First-principles data

- FeCuC (#166): r2SCAN (remark: the magnetic order is undecided) maximum local magnetic moment 2.79 Bohr magnetons, volume magnetization μ_0M 0.88 T, modulus of the electron spin polarization P(E_F) 46 %, E(lowest non-FM order) − E(FM) 0.0 meV per magnetic atom
- CoAu2Mo2Te5 (#11): r2SCAN+rVV10 crystal density 9.42 g/cm³, energy above the convex hull of competing phases 173 meV/atom, cohesive energy 3.75 eV/atom, total DOS at the Fermi energy 0.39 per eV per atom
- GaHf3N5 (#11): r2SCAN crystal density 9.85 g/cm³, energy above the convex hull of competing phases 56 meV/atom, cohesive energy 6.64 eV/atom
- SrB2O3F2 (#150): HSE06 net magnetic moment μ 0.00 μB per atom
- La6O8(O2) (C2/m): r2SCAN net magnetic moment μ 0.00 μB per atom
- ZrMnSi (#62): PBEsol bulk modulus B_0 160 GPa
- La2HfO4 (#12): r2SCAN cell volume per atom 17.6 Å^3/atom
- CuInAlTe4 (#20): r2SCAN+rVV10 crystal density 5.41 g/cm³, energy above the convex hull of competing phases 19 meV/atom, cohesive energy 3.30 eV/atom
- KCu4AsTe (R3m): HSE06+D3 cell volume per atom 18.2 Å^3/atom
- HfTiWAu (#129): a learned potential, on a structure that the potential relaxed and DFT didn't V_MLIP (MLIP-relaxed geometry, not DFT-relaxed) 17.43 Å^3/atom, MLFF formation energy E_form of the MLFF-optimised structure without DFT re-optimisation -0.246 eV/atom, MLIP energy above competing phases (MLIP-relaxed structure, no DFT relaxation) 97 meV/atom
- Ga4O5 (#4): r2SCAN heat of formation -1.85 eV/atom
- MgZnBe4N4 (#10): r2SCANh computed electronic band gap 5.02 eV
- Na2TcPb (#216): r2SCAN net magnetic moment μ 0.00 μB per atom
- Nb4VO12 (#1): r2SCAN+U modulus of elasticity in shear 57 GPa, modulus of elasticity 142 GPa
- Ba4P2Te (#122): r2SCAN+rVV10 net magnetic moment μ 0.00 μB per atom
- Ba3Si2B6O16 (#2): r2SCAN heat of formation -2.97 eV/atom